First-principles data

| compound | space group | theory | formation energy from the elements [eV/atom] |
|---|---|---|---|
| Mo2Se3Te | C2/m | PET-OMat-S+D3(BJ) (machine-learned potential) | -0.57 |